DFT results

At the r2SCAN level, N on O's site in amorphous InGaZnO4 of low density (5.24 g/cm³) (charge +1, as N bonded to an O, with O bonded to Ga at 1.87 Å, In at 2.18 Å, and N bonded to Zn at 1.92 Å, In at 2.10 Å, Zn at 2.11 Å) (remark: a learned potential made the glass; the holes would rather be in the valence band) shows an O–N bond length of 1.505 Å, a highest harmonic vibrational frequency of the defect atoms (host fixed) of 822 1/cm, an atoms-in-molecules (AIM) charge on that oxygen atom of -0.91 e and an atoms-in-molecules (AIM) charge on that nitrogen atom of -0.85 e.